* N vacancy with added Cl near the interface of Si<sub>3</sub>N<sub>4</sub> on the polar faces of Al<sub>0.25</sub>Ga<sub>0.75</sub>N, 1.2 Å into a-Si<sub>3</sub>N<sub>4</sub> from interface 1, where Si<sub>3</sub>N<sub>4</sub> meets the metal-polar (0001) face of Al<sub>0.25</sub>Ga<sub>0.75</sub>N: HISS (remark: one site in one model; a metastable level in HSE06; includes a wider rearrangement of the stack; the same calculation in HSE06 missed its lab check) (+1/0) charge transition level above the VBM of Al<sub>0.25</sub>Ga<sub>0.75</sub>N 3.23 eV
* near-interface H interstitial at Al<sub>2</sub>O<sub>3</sub> on Al<sub>0.25</sub>Ga<sub>0.75</sub>N(0001), depth 2.1 Å in amorphous Al<sub>2</sub>O<sub>3</sub> from interface 2 (N-polar (000-1) Al<sub>0.25</sub>Ga<sub>0.75</sub>N/a-Al<sub>2</sub>O<sub>3</sub>), q = +1: bonded to 1 O, q = -1: bonded to 2 Al: HISS (remark: one site in one model; a metastable level in HSE06; its depth differs with its charge; the same calculation in HSE06 missed its lab check) (0/-1) charge transition level above the VBM of Al<sub>0.25</sub>Ga<sub>0.75</sub>N 1.72 eV
* N vacancy near the interface of SiO<sub>2</sub> deposited on the polar faces of Al<sub>0.25</sub>Ga<sub>0.75</sub>N, Al<sub>0.25</sub>Ga<sub>0.75</sub>N (000-1) N-face against SiO<sub>2</sub>, interface 2, 3.2 Å into Al<sub>0.25</sub>Ga<sub>0.75</sub>N, site bonded to 2 Al + 2 Ga: r²SCAN (remark: one site in one model; includes a wider rearrangement of the stack; not converged with the cell's size; the same calculation in HSE06 missed its lab check) (+2/+1) charge transition level above the VBM of Al<sub>0.25</sub>Ga<sub>0.75</sub>N 0.84 eV